{"compound": "Ni6FeMn", "space_group": "P4/mmm", "method": "DFT-LDA", "average DOS within approximately ±0.2 eV of the Fermi level [states/eV per atom]": 0.834, "DOS spin polarization near E_F [%]": -23.35, "largest on-site spin moment [μB]": 3.117}
{"compound": "TaHfC2", "space_group": "P4/mmm", "system": "at 5 GPa", "method": "DFT (PBE)", "average DOS within approximately ±0.2 eV of the Fermi level [states/eV per atom]": 0.268}
{"compound": "Ru2WTi", "space_group": "P4/mmm", "method": "rSCAN", "average DOS within approximately ±0.2 eV of the Fermi level [states/eV per atom]": 0.675, "mean magnitude of the group velocity on the Fermi surface [10⁵ m/s]": 4.654}
{"compound": "InAuCu2", "space_group": "F-43m", "method": "DFT (PBE)", "average DOS within approximately ±0.2 eV of the Fermi level [states/eV per atom]": 0.278, "mean magnitude of the group velocity on the Fermi surface [10⁵ m/s]": 12.56}
{"compound": "PdPtNi2", "space_group": "Pmm2", "method": "DFT (PBE)", "average DOS within approximately ±0.2 eV of the Fermi level [states/eV per atom]": 1.757, "mean magnitude of the group velocity on the Fermi surface [10⁵ m/s]": 1.997, "DOS spin polarization near E_F [%]": -76.47, "largest on-site spin moment [μB]": 0.869}
{"compound": "rocksalt LaS", "space_group": "Fm-3m", "system": "at 2 GPa", "method": "DFT (PBE)", "average DOS within approximately ±0.2 eV of the Fermi level [states/eV per atom]": 0.568, "mean magnitude of the group velocity on the Fermi surface [10⁵ m/s]": 6.979, "orientationally averaged unscreened plasma frequency [eV]": 5.803, "bulk resistivity × MFP, directional mean [10⁻¹⁶ Ω m²]": 11.09}
{"compound": "B2 RuHf", "method": "WC", "average DOS within approximately ±0.2 eV of the Fermi level [states/eV per atom]": 0.222, "mean magnitude of the group velocity on the Fermi surface [10⁵ m/s]": 6.407}
{"compound": "ReMoS3Se", "space_group": "P3m1", "method": "r2SCAN meta-GGA", "average DOS within approximately ±0.2 eV of the Fermi level [states/eV per atom]": 0.408}
{"compound": "Ni4GeSi3", "space_group": "Pm", "method": "optB86b-vdW", "average DOS within approximately ±0.2 eV of the Fermi level [states/eV per atom]": 0.298}
{"compound": "MgPd", "space_group": "Pm-3m", "system": "on the lattice of MgAg", "method": "optB88-vdW", "average DOS within approximately ±0.2 eV of the Fermi level [states/eV per atom]": 0.408}
{"compound": "NaCuH2O2", "space_group": "C2", "method": "DFT (PBEsol)", "remark": "doubtful", "average DOS within approximately ±0.2 eV of the Fermi level [states/eV per atom]": 0.076}
{"compound": "Pd2AuIn", "space_group": "Fm-3m", "system": "at 10 GPa", "method": "DFT-LDA", "average DOS within approximately ±0.2 eV of the Fermi level [states/eV per atom]": 0.355, "mean magnitude of the group velocity on the Fermi surface [10⁵ m/s]": 9.485}
{"compound": "TiHfB4", "space_group": "P6/mmm", "system": "+2.4% uniaxial strain along [0001]", "method": "WC", "average DOS within approximately ±0.2 eV of the Fermi level [states/eV per atom]": 0.117, "strain energy [meV atom⁻¹]": 6.523, "stress along the uniaxial loading direction (positive for tension) [GPa]": 9.720}
{"compound": "AlRuBi2O6", "space_group": "P4/mmm", "system": "at 8 GPa", "method": "vdW-DF-C09", "average DOS within approximately ±0.2 eV of the Fermi level [states/eV per atom]": 0.436, "DOS spin polarization near E_F [%]": -0.86, "largest on-site spin moment [μB]": 0.315}
{"compound": "L12 Au3Li", "method": "WC", "remark": "doubtful", "average DOS within approximately ±0.2 eV of the Fermi level [states/eV per atom]": 0.253}
{"compound": "Cd2Li2NP", "space_group": "R3m", "system": "+3% shear strain between [0001] and [11-20]", "method": "DFT (PBEsol)", "average DOS within approximately ±0.2 eV of the Fermi level [states/eV per atom]": 0.056, "strain energy [meV atom⁻¹]": 1.846, "shear component of the stress tensor [GPa]": 1.278}
{"compound": "Fe2Mn2N", "space_group": "Cmmm", "system": "-1.5% uniaxial strain along [001]", "method": "DFT-LDA", "average DOS within approximately ±0.2 eV of the Fermi level [states/eV per atom]": 1.069, "DOS spin polarization near E_F [%]": -0.33, "largest on-site spin moment [μB]": 2.167}
{"compound": "Ge2TiSiN4", "space_group": "I-4", "method": "r2SCAN meta-GGA", "average DOS within approximately ±0.2 eV of the Fermi level [states/eV per atom]": 0.117}
{"compound": "Pd2GeSi", "space_group": "P21/m", "system": "+1.5% shear strain between [001] and [100]", "method": "DFT (PBE)", "average DOS within approximately ±0.2 eV of the Fermi level [states/eV per atom]": 0.295}
{"compound": "Si2CGe", "space_group": "R3m", "system": "+0.8% biaxial strain in the (0001) plane", "method": "DFT (PBEsol)", "average DOS within approximately ±0.2 eV of the Fermi level [states/eV per atom]": 0.208}
{"compound": "ScNiO3", "space_group": "P4mm", "system": "at 4.5 GPa", "method": "DFT (PBEsol)", "average DOS within approximately ±0.2 eV of the Fermi level [states/eV per atom]": 0.276}
{"compound": "SnReSe4", "space_group": "P-6m2", "method": "r2SCAN+rVV10", "average DOS within approximately ±0.2 eV of the Fermi level [states/eV per atom]": 0.429}
{"compound": "GaTi6BSb", "space_group": "P-6", "system": "+1% uniaxial strain along [0001]", "method": "DFT (PBEsol)", "average DOS within approximately ±0.2 eV of the Fermi level [states/eV per atom]": 0.695}
{"compound": "CuRu2Ti", "space_group": "P4/mmm", "system": "on the lattice of TiRu2Al", "method": "DFT (PBEsol)", "average DOS within approximately ±0.2 eV of the Fermi level [states/eV per atom]": 1.248, "mean magnitude of the group velocity on the Fermi surface [10⁵ m/s]": 3.092}